crystal	symmetry	case	theory	remark	result
hexagonal La<sub>2</sub>O<sub>3</sub>	-	P<sub>La</sub> center	DD-RSH-CAM	-	closest phosphorus–oxygen distance, charge state +2 1.53 Å; magnitude of the P displacement from its lattice site for defect charge +2 0.86 Å; closest phosphorus–oxygen distance, charge state 0 1.62 Å; magnitude of the P displacement from its lattice site for defect charge 0 0.13 Å
amorphous TiO<sub>2</sub> film surface with an areal OH density of 4.1/nm²	-	reaction [C2H5O]* + HfCl4 → Cl* + [C2H5O]HfCl3 at a full inhibitor layer of ethanol (bound by EtOH + OH* → C2H5O* + H2O; 4.1 per nm²), 1.46 nm² supercell	rev-vdW-DF2//r²SCAN+rVV10	not checked against measurements; one patch of a glass that a learned potential made	overall energy change of reaction from isolated reactants to isolated products -0.08 eV
amorphous Si3N4 with 4.3 NH2 and 4.3 NH per nm²	-	Cl atom (bonded to Si; accepting an H bond from N; Cl-Si 2.21 Å) of intact adsorbed SiHCl3, coverage 0.86 per nm²	r²SCAN on r²SCAN+rVV10 geometries	one small patch, and a learned potential made the glass; the surface is metastable, as it has a lower form	net Bader charge of the chlorine atom in the ground state -0.76 e; QTAIM charge of Cl in the presence of the core hole, including the hole's charge 0.00 e; core-hole-induced increase in the adsorbate's Bader electron count (overestimates CT) 0.13
elementary step CH<sub>3</sub>CH* → CH<sub>3</sub>C* + H* at the Co/Si-terminated (100) surface of CoSi	-	-	RPBE//rev-vdW-DF2	-	E<sub>a</sub> from the adsorbed reactant 0.74 eV
gas-phase electron-impact dissociative ionization CF<sub>3</sub>CH<sub>2</sub>OH + e⁻ → H⁺ + OCH<sub>2</sub>CF<sub>3</sub> + 2e⁻	-	parent molecule: 2,2,2-trifluoroethanol	PBE0-D3(BJ)//ωB97X-D3(BJ)	-	thermochemical threshold E<sub>th</sub>(0 K) 17.95 eV
a free-standing (011) film of 8 cation layers cut from polar orthorhombic (Pca21) ZrO2	-	polar axis c, with 1 × (O²⁻ added on the positive face and O²⁻ taken off on the negative face) per 38 Å² cell	one-shot HSE06 on r²SCAN+rVV10 orbitals and geometries	not checked against measurements; includes the effect of the field from its faces' net charge; it may have no barrier to the lower form; rough, as the bare film leaves this phase; only metastable	energy change relative to the bare film per pair of surface charges added (negative = favorable) 2.084 eV
Al(CH<sub>3</sub>CH(CH<sub>2</sub>)CH<sub>3</sub>)(Me-amd)(ads) → Al(CH<sub>3</sub>CH(CH<sub>2</sub>)CH<sub>3</sub>)(ads) + Me-amd(ads) on RhAl(110) (Al/Rh termination)	-	Me-amd: N,N'-dimethylacetamidinate	r²SCAN+rVV10//rev-vdW-DF2	this method puts whole depositions too far uphill	reaction energy with each species adsorbed separately 0.23 eV
cubic Rh	#225	freestanding 0.67 nm (110) film, 5-monolayer film, J ∥ [1-10], 300 K	PBEsol on rescaled r²SCAN geometries	not checked against measurements; functionals differ widely on its moments	Sharvin conductance per width G<sub>Sh</sub>/W at a Fermi-level offset of -0.2 eV 13.6 G₀/nm; Sharvin conductance per width G<sub>Sh</sub>/W at a Fermi-level offset of -0.1 eV 15.8 G₀/nm; Sharvin conductance per width G<sub>Sh</sub>/W at a Fermi-level offset of +0.1 eV 14.4 G₀/nm; Sharvin conductance per width G<sub>Sh</sub>/W at a Fermi-level offset of +0.2 eV 15.4 G₀/nm
SiCl<sub>2</sub>CH<sub>3</sub> on Si-terminated NiSi<sub>2</sub>(111)	-	-	rev-vdW-DF2	this method missed its lab check	ΔE<sub>f</sub> [CH<sub>4</sub>(g)/SiH<sub>4</sub>(g)/HCl(g)/H<sub>2</sub>(g) reference] -2.39 eV
bare Cu(111)	-	reaction HfCp(NMe2)3 → C11H22HfN3* + H* (by C-H scission; HfCp(NMe2)3 = (cyclopentadienyl)tris(dimethylamido)hafnium) at a full inhibitor layer of butyl(dimethylamino)dimethylsilane (bound by SiMe2(nBu)(NMe2) → SiC8H20N* + ½ H2; 1.3 per nm²), 1.48 nm² cell	r²SCAN+rVV10	not checked against measurements; a product has no bond to the surface, and might desorb	reaction energy from the separated reactants to the adsorbed products 0.30 eV
hydroxylated (0001) slab of wurtzite ZnO (bridging OH: 5.6 nm⁻²)	-	surface Zn atom (bonded to 3 O, and to N of the adsorbate; 1.6 Å below the adsorbate-free surface's top heavy atom) beside intact adsorbed aniline, at a coverage of 0.92/nm²	r²SCAN ΔSCF on r²SCAN+rVV10 geometries	the slab has an unscreened polarization field; a bond of the surface opens	final-state term of ΔE<sub>B</sub>(Zn 2p3/2) relative to the substrate peak -0.05 eV
the gas-phase reaction Al(CH3)3 + Si(OH)2(OSiH3)2 → Al(OSi(OH)(OSiH3)2)(CH3)2 + CH4	-	second reactant: a molecular model of a geminal silanol; surface modeled: silica	transition-state theory with Eckart tunneling on PW6B95-D3(BJ)//ωB97X-D3(BJ)	not checked against measurements; overstated, as the saddle lies below the reactants	log10 of the high-pressure-limit rate constant (cm³ molecule⁻¹ s⁻¹) at 100 °C -11.6; log10 of the high-pressure-limit rate constant (cm³ molecule⁻¹ s⁻¹) at 200 °C -12.4; log10 of the high-pressure-limit rate constant (cm³ molecule⁻¹ s⁻¹) at 300 °C -12.9; log10 of the high-pressure-limit rate constant (cm³ molecule⁻¹ s⁻¹) at 400 °C -13.2
the reaction CH3Cl* → CH3* + Cl* on Si-terminated TaSi2(10-12)	-	-	harmonic transition-state theory on optB88-vdW//rev-vdW-DF2	the same calculation in rev-vdW-DF2 missed its lab check on barriers; a structure isn't fully relaxed	200 °C forward rate constant, log10(k/s⁻¹) 7.2; 300 °C forward rate constant, log10(k/s⁻¹) 8.3; 400 °C forward rate constant, log10(k/s⁻¹) 9.1; 300 °C reverse rate constant per site at unit coverages, log10(k/s⁻¹) -6.6; log10 of the reaction probability per incident gas molecule at 300 °C -4.3
short-circuited Ru(0001)/Hf<sub>0.5</sub>Zr<sub>0.5</sub>O<sub>2</sub>(111)/Ru(0001) capacitor with a polar Pca2_1 film	-	6 cation planes thick, ordered alloy, hcp Ru strained to fit the film, abrupt single-domain model, polarization counted from cubic fluorite, with W in place of all the outermost cations and 1 O added for each outermost cation at its top interface, polarized away from the top interface, at the interface that the polarization points toward	r²SCAN+rVV10	not checked against measurements; the film became distorted at an interface	interfacial O–Ru contact density (O in the film, Ru in the electrode) 6.6 per nm²; closest O(film)···Ru(electrode) contact 2.04 Å; mean interfacial bond length between film O and electrode Ru 2.09 Å; interfacial Zr–Ru contact density (Zr in the film, Ru in the electrode) 17.7 per nm²; closest Zr(film)···Ru(electrode) contact 2.95 Å; mean interfacial bond length between film Zr and electrode Ru 3.40 Å
amorphous In-Ga oxide (In:Ga = 1:1)	-	In atom (neighbours O at 2.15, 2.15, 2.16, 2.19, 2.25 and 2.27 Å; nearest metal Ga at 3.24 Å; 3.62 Å from the defect) at an O vacancy holding one H (charge 0; as H on metal; the missing O was bonded to 3 In and 1 Ga; nearest metals In at 1.6 Å, Ga at 2.2 Å, In at 2.3 Å, In at 3.3 Å and Ga at 3.6 Å)	r²SCAN	not checked against measurements; a learned potential made the glass; this method's Ga and In couplings were 30 to 70% too small in two measured radicals; the isotropic part lacks core polarization; this form is never the stable one in HSE06	isotropic hyperfine constant A<sub>iso</sub> of ¹¹⁵In 36.0 MHz; weakest principal hyperfine coupling to the indium-115 nucleus 33.9 MHz; middle eigenvalue of the In-115 hyperfine matrix (ordered by magnitude) 34.0 MHz; principal ¹¹⁵In hyperfine coupling constant of greatest magnitude 40.1 MHz
H-covered Si(001)-2×1 with rebonded SB steps	-	reaction BH3(g) + H* → BH2* + H2(g) (exchange with a surface group; the two bonds swap partners) at a surface Si atom that is rebonded to a step, 4.73 nm² cell	ωB97M-V//r²SCAN+rVV10	not checked against measurements; a higher saddle may lie on the way; the saddle covers only a later part of the step	forward reaction barrier from the adsorbed state 0.65 eV; transition-state energy relative to the separated reactants 0.00 eV
amorphous Ga<sub>2</sub>O<sub>3</sub>	-	Ga atom (bonded to 4 O; 3.69 Å from the defect) at an O vacancy (charge +2; the missing O was bonded to 3 Ga; nearest metals Ga at 2.1 Å, Ga at 2.4 Å, Ga at 3.0 Å, Ga at 3.2 Å and Ga at 3.5 Å)	r²SCAN	such values missed their lab check; a learned potential made the glass; the structure isn't a minimum in HSE06; includes a lasting rearrangement of the glass; the sign means little, as η is near 1	⁷¹Ga quadrupole coupling C_Q (eQV_zz/h) -15.5 MHz; η<sub>Q</sub> 0.94
the reaction SiHF3* → SiF3* + H* on Si-terminated Mo5Si3(110)	-	-	r²SCAN+rVV10//rev-vdW-DF2	the same calculation in rev-vdW-DF2 missed its lab check; the saddle is mainly another motion than the bond's breaking	E<sub>a</sub> from the adsorbed reactant 0.14 eV; transition-state energy referenced to the vapour-phase reactant -0.14 eV
amorphous Al<sub>2</sub>O<sub>3</sub> film surface with an areal OH density of 7.2/nm²	-	RuO4 adsorbed, 1.11 nm² supercell	ωB97M-V//r²SCAN+rVV10	not checked against measurements; includes a surface proton's move; one patch of a glass that a learned potential made; the slab has a lower form	energy of molecular adsorption, with negative values meaning bound -0.84 eV
fluorinated monoclinic HfO<sub>2</sub>(001) surface with 7.6 bridging F atoms per nm²	-	surface O atom (bonded to 2 Hf; 0.2 Å below the surface's top heavy atom; one of 4 alike)	PBEsol ΔSCF on r²SCAN+rVV10 geometries	its lab check passed, but had no case like this; one of several forms of this termination; the surface is metastable, as it has a lower form	O 1s photoelectron peak position on a vacuum-referenced binding-energy scale calibrated with one experimental line 535.79 eV; ΔBE(O 1s) vs. the substrate peak -0.72 eV
4H-SiC	-	Va<sub>C</sub> center, 4H polytype, charge +1, spin 1/2, on the quasi-cubic site of C, about Cs symmetry, nucleus: Si with 4 C at 1.88 to 1.90 Å, 3.03 Å from the atom with the most spin, mean of 2 alike	r²SCAN on HSE06 geometries	the isotropic part lacks core polarization	²⁹Si isotropic hyperfine coupling constant -16.1 MHz; axial component b of the ²⁹Si hyperfine tensor (A∥ = a + 2b) -1.76 MHz
bare Ag(111)	-	ordered monolayer of the thiol C12H10S (R-SH → RS* + ½ H2, R = biphenyl-4-yl), 3.97 molecules per nm², 2 per cell	rev-vdW-DF2	without the metal adatoms that real thiolates bind	average number of bonds anchoring the adsorbate to the surface 2.5 per molecule; mean molecule–substrate sulfur–silver bond distance 2.58 Å
amorphous In-Zn oxide (In:Zn = 1:3)	-	O atom (bonded to 1 In and 4 Zn at 1.99 to 2.31 Å), defect-free, quenched sample 3	LAK on r²SCAN geometries	such values missed their lab check; a learned potential made the glass	¹⁷O quadrupole coupling constant (C_Q) -1.18 MHz
gas-phase dissociative attachment (e + MoCl(CO) → CO + MoCl⁻)	-	-	ωB97M-V//ωB97X-D3(BJ)	not checked against measurements; a ground state's spin is unsure	thermochemical threshold E<sub>th</sub>(0 K) 0.21 eV
Mo<sub>3</sub>Si-on-Mo<sub>3</sub>Si(110) thermal ALD (Si-terminated starting surface, MoOCl<sub>4</sub> pulse then SiH<sub>2</sub>Cl<sub>2</sub> pulse)	-	doses: 10 Pa for 2 s then 100 Pa for 10 s, with 5 s purges	a mean-field microkinetic model on RPBE//rev-vdW-DF2 (worse than guessing on published processes)	this model missed its lab check; some by-products' volatility is assumed; saturation is unsure, as dense layers rebuild the surface; etching, with solid SiO2 favoured; that may be false, as this functional puts deposition too far uphill; the amount may depend on the film's assumed reach; not yet steady; etching may be this functional's error	net per-cycle Mo growth at 100 °C -0.19 atoms/nm²; net per-cycle Si growth at 100 °C 0.37 atoms/nm²
cerium-doped tetragonal-phase HfO<sub>2</sub> (P42/nmc), doping level 6.25% of cation sites	-	epitaxially strained to the (001) plane of the polar phase at -2% biaxial strain, in its own lowest-energy orientation, single Hf<sub>30</sub>Ce<sub>2</sub>O<sub>64</sub> SQS	r²SCAN+rVV10	-	mean q<sub>B</sub>(Ce) 2.42 e; mean q<sub>B</sub>(Hf) 2.74 e; mean q<sub>B</sub>(O) -1.36 e
am-InGaZnO<sub>4</sub> with a surface OH concentration of 6.9 per nm²	-	Ti atom (in C6H18N3Ti; bonded to 3 N, and to 2 O of the surface) of the adsorbed product of the step O-H* + Ti(NMe2)4 → O-Ti(NMe2)3* + HNMe2, at a coverage of 0.86/nm²	r²SCAN ΔSCF on r²SCAN+rVV10 geometries	not checked against measurements; one small patch, and a learned potential made the glass; the surface is metastable, as it has a lower form; the product may have lower forms; less sure for a transition metal in a compound	core-level Ti 2p3/2 binding-energy shift (relative to Ti bonded to 4 N in gaseous Ti(NMe2)4) 0.46 eV; initial-state part of the Ti 2p3/2 shift (relative to Ti bonded to 4 N in gaseous Ti(NMe2)4) 1.35 eV; final-state (screening) part of the Ti 2p3/2 shift (relative to Ti bonded to 4 N in gaseous Ti(NMe2)4) -0.89 eV
GaAs	-	La diffusing interstitially, path: the lowest for long-range travel, charge +3	r²SCAN	this method missed its lab check	volume of migration, defined as +∂E<sub>m</sub>/∂p 3.5 Å³; strain derivative of the migration barrier for biaxial strain in the (001) plane (tensile positive), minimum over orientations -44 meV/%; maximum ∂E<sub>m</sub>/∂ε<sub>biax</sub> over orientations, (001) plane, tensile strain positive 33 meV/%; (∂E<sub>m</sub>/∂ε)_min over orientations, uniaxial stress along [110], tension positive -33 meV/%; highest change in migration barrier per unit tensile strain over all orientations, uniaxial stress along [110] 66 meV/%
gas-phase reaction [Pb(NEt2)2]2 → 2 Pb(NEt2)2	-	-	r²SCAN-D4//PBE0-D3(BJ)	not checked against measurements	dissociation enthalpy (T = 298 K) 134.5 kJ/mol
methyl-functionalized amorphous SiO<sub>2</sub> (model of SiOCH) with 2.8 Si-CH<sub>3</sub>/nm² and 1.4 OH/nm²	-	inhibitor layer of trichloro(propyl)silane (bound by Si(nPr)Cl3 + H* → SiC3H7Cl2* + HCl), 1.45 nm² supercell	r²SCAN+rVV10	this method missed its lab check on layers' densities and losses; another form might fill its gaps; one patch of a glass that a learned potential made; the slab may have a lower form; this layer may not form	coverage-dependent reaction energy per added molecule (0 to 0.7 molecules per nm²) -0.67 eV; coverage-dependent reaction energy per added molecule (0.7 to 1.4 molecules per nm²) 0.66 eV
amorphous multicomponent oxide with In, Ga and Zn cations in a mole ratio of 5:1:6	-	O atom (bonded to 2 In and 1 Zn; 3.66 Å from the defect) at an O vacancy (charge +2; the missing O was bonded to 2 In and 2 Zn; nearest metals In at 2.2 Å, Zn at 2.2 Å, Zn at 2.2 Å, In at 2.3 Å and Zn at 3.6 Å)	r²SCAN	such values missed their lab check; a learned potential made the glass; includes a lasting rearrangement of the glass; the sign means little, as η is near 1	¹⁷O quadrupole coupling constant (C_Q) 3.34 MHz; η<sub>Q</sub> 0.91
cubic Al	#225	close-packed B-type step (triangular microfacet) on the (111) surface, no reconstruction, monolayer-high, from the (331) vicinal surface with 5.7 Å wide terraces	GGA-PBEsol	the same calculation in r2SCAN+rVV10 missed its lab check	E<sub>step</sub> per period along the step 247 meV; step line energy 87.1 meV/Å